atomic Cl adsorbed on bare anatase TiO2(101), adsorbate surface density 0.86 × 10¹⁸ m⁻²; RPBE-D3//r2SCAN+rVV10 (remark: not checked against measurements); adsorption energy (negative if bound) -0.54 eV; adsorption energy (against half a free Cl2 molecule) 0.76 eV
tetragonal HfH2; RPBE//rev-vdW-DF2 (remark: not checked against measurements); energy of formation -0.37 eV per atom [experiment: formation enthalpy -133 kJ/mol, or -0.459 eV/atom (298 K)]
a-SiO2 (4.1 OH/nm²), band of the Si-O stretch of OH bonded to Si (mixed with the motion of the slab's own bonds; the higher in wavenumber of 2 such; 2 modes per cell) at the reacting site after the step O-H* + Hf(NEtMe)4 → O-Hf(NEtMe)3* + HNEtMe, lateral cell size 1.5 nm²; r2SCAN+rVV10 (remark: not checked against measurements; one small patch, and a learned potential made the glass; the product may have lower forms); infrared intensity (per cell, field normal to the surface) 39 km/mol
the Σ67 (776)[1-10] symmetric tilt grain boundary in bcc Ta; r2SCAN (remark: may depend on the cell's size); radius of the largest interstitial hole, to the nearest nucleus 2.21 Å
junction of two fcc Rh(111) electrodes with 7.1 F atoms per nm² between them, bottom-to-top order, close-packed directions parallel, both leads aligned; r2SCAN + Landauer transport (remark: this method missed its lab check on sharp joins of pure metals; an idealized interface); specific resistance 0.409 fΩ m²; mean electron reflection probability 47.0 %; Landauer conductance per area 1.150 ×10¹⁵ S/m²
polar orthorhombic (Pca21) Hf0.5Zr0.5O2 with La on 6.25% of the cation sites, Si on 3.12% of the cation sites and compensating vacancies on 1.56% of the O sites, stress-free, one quasi-random Zr15Hf14La2SiO63 cell; PBEsol (remark: not checked against measurements); Hill bulk modulus 191 GPa; Hill shear modulus 87 GPa
chlorine substituting for oxygen in amorphous indium zinc oxide with In:Zn = 2:1; r2SCAN (remark: a learned potential made the glass; not checked against measurements); standard deviation over sites of the reaction energy of filling the O vacancy (from ½Cl2, charge +2 when empty and +1 when filled, Fermi level at the conduction band minimum) 0.93 eV
amorphous Al2O3 surface with an OH density of 7.2 nm⁻², reaction C3H9OSi* + H2 → C3H10OSi + H* at a full inhibitor layer of hexamethyldisilazane (bound by SiMe3(NHSiMe3) + H* → SiC3H9* + SiC3H11N; 2.7 per nm²), 1.11 nm² supercell, gas pressure 10 Pa; transition-state theory on HSE06-D3(BJ)//r2SCAN+rVV10 (remark: r2SCAN+rVV10 missed its lab check on layers' densities and losses; one patch of a glass that a learned potential made; the slab has a lower form); log10 of the net rate per site in s⁻¹, ignoring competing reactions (150 °C) -19.1; log10 of the net rate per site in s⁻¹, ignoring competing reactions (250 °C) -14.0; log10 of the net rate per site in s⁻¹, ignoring competing reactions (350 °C) -10.7; log10 of the net rate per site in s⁻¹, ignoring competing reactions (450 °C) -8.7
gas-phase dissociative ionization e⁻ + TeHEt → TeH⁺ + C2H5 + 2 e⁻; B2GP-PLYP-D3(BJ)//ωB97X-D3(BJ) (remark: not checked against measurements); thermochemical threshold energy at 0 K 11.07 eV
beta-Si3N4, complex of substitutional Ge on the Si site and substitutional P on the Si site, charge -1, atom: N with 1 Si at 1.73 Å, 1 P at 1.74 Å and 1 Ge at 1.83 Å, 1.7 Å from the defect; r2SCAN; Bader charge of N (ground state) -1.99 e; change in the Bader charge of N (from the perfect crystal) 0.34 e
Ru(0001) surface alloy with 25 at.% Pb in the outermost layer; PBEsol (remark: the added element's arrangement is assumed); work function 4.30 eV
freestanding MoS2 monolayer with adsorbed HBr, non-dissociative adsorption, θ = 0.72 nm⁻²; r2SCAN+rVV10 (remark: not checked against measurements); adsorption energy (negative if bound) -0.17 eV
[Si(C6H4NO2)(OH)4]⁻(aq), octahedral, singlet, ligand bound by 1 carboxyl O and 1 ring N; ligand, in any protonation state: picolinate; ωB97M-V/SMD//B3LYP-D4 with no outer waters; intrinsic atomic orbital charge on Si 1.81 e; intrinsic atomic orbital charge on the picolinate ligand -0.49 e; mean intrinsic atomic orbital charge per hydroxide ligand -0.58 e; intrinsic atomic orbital charge on the most positive H 0.386 e
lone indium atom on a free-standing one-layer 1H-MoSe2 membrane with a small pore of two neighbouring missing Se columns; rev-vdW-DF2 on r2SCAN+rVV10 geometries (remark: not checked against measurements; leaving the opening costs more); barrier to pass through the sheet from where it lands 0.69 eV
short-circuited metal-ferroelectric-metal stack of orthorhombic Pca2_1 HfO2(001) with LaO-terminated LaNiO3(001) on both sides, 8 cation planes thick, cubic perovskite LaNiO3 strained to fit the film, abrupt single-domain model, polarization counted from cubic fluorite; RPBE on r2SCAN+rVV10 geometries (remark: the same calculation in HSE06 missed its lab check; the electrode is strained by up to 6.6%; an electrode reconstructed); electron barrier (interface that the polarization points away from) 3.11 eV; electron barrier (interface that the polarization points toward) 2.83 eV; hole barrier (interface that the polarization points away from) 1.41 eV; hole barrier (interface that the polarization points toward) 1.69 eV
B4 ZnO, native O interstitial, charge +1, spin 1/2, about C1 symmetry, nucleus: Zn with 4 O at 1.91 to 2.07 Å, 2.07 Å from the atom with the most spin; PBEsol on HSE06 geometries; quadrupole coupling eQVzz/h of ⁶⁷Zn 38.4 MHz; net spin on the atom (in its Voronoi cell) 0.017 electrons
the gas-phase reaction HCN → CN + H; a collision-limit estimate on CCSD(T)//PBE0-D3(BJ) with Lindemann falloff (remark: not checked against measurements; a large T1 diagnostic); log10 of an upper bound on the rate constant in s⁻¹ (300 °C, in 100 Pa of N2) -37.4
cubic Laves phase Al2Lu (Fd-3m), (111) top surface, current in that plane and perpendicular to [10-1], single crystal with fully diffuse surfaces; r2SCAN + a Boltzmann size-effect model (remark: not checked against measurements; its bulk resistivity comes from a calculation that missed its lab check); square-wire resistivity at 295 K (5 nm wide) 50.2 μΩ cm; square-wire resistivity at 295 K (10 nm wide) 35.1 μΩ cm; square-wire resistivity at 295 K (20 nm wide) 27.5 μΩ cm
4H-SiC (P63mc) with P on 0.781% of the C sites (3.8×10²⁰ cm⁻³), periodic array of neutral dopants, site beside 4 Si (quasi-cubic), at the undoped r2SCAN lattice, site symmetry 3m, no spin-orbit coupling; TASK on r2SCAN geometries (remark: the same calculation in HSE06 missed its lab check; another form is close in energy, and other methods may prefer it); optical effective mass (undoped host with as many electrons in rigid bands) 0.391 m_e; unscreened plasma energy (undoped host with as many electrons in rigid bands) 1.15 eV
MoSi2 (I4/mmm, No. 139), substitutional Si on the Mo site at a stacking fault on the (110) plane, one half-crystal displaced by 1/4[1-11] relative to the other; r2SCAN; Bader charge of Si (on the site nearest the fault plane) 0.03 e; distance from Si to its nearest atom (on the site nearest the fault plane) 2.447 Å; Bader charge of Si (far from the fault) 0.07 e; distance from Si to its nearest atom (far from the fault) 2.62 Å; relaxation volume (far from the fault) 2.3 Å³
nitrogen-doped diamond (Fd-3m, 0.781% of C sites substituted, 1.4×10²¹ cm⁻³), periodically repeated neutral impurity with 3m point symmetry, at the pure host's r2SCAN lattice constants, SOC not included; r2SCAN (remark: not checked against measurements); band velocity relative to the undoped band's (corrected for the array's band folding, conduction band, at the level that one electron per dopant would reach) 0.98; spectral weight kept by the unfolded band (conduction band, at the level that one electron per dopant would reach) 76 %; share of the band on N (conduction band, at the level that one electron per dopant would reach) 3.0 %; share of the band on the replaced atom before doping (conduction band, at the level that one electron per dopant would reach) 0.8 %
*HCO → *CH + *O on NbSi2(10-12) (Si-terminated); r2SCAN+rVV10//rev-vdW-DF2 (remark: the same calculation in rev-vdW-DF2 missed its lab check); activation barrier from the adsorbed reactant 0.34 eV
monoclinic Ga2O3, substitutional P on the O site, Wyckoff position 4i, 3-fold coordinated by Ga, average bond length 1.87 Å; HSE06 (remark: a further charge may be stable; not checked against measurements); highest stable charge 5 e; lowest stable charge -1 e
gas-phase EI fragmentation InH(OH) + e⁻ → [In(OH)]⁺ + H + 2e⁻; CCSD(T)//ωB97X-D3(BJ) (remark: not checked against measurements); thermochemical threshold energy at 0 K 9.98 eV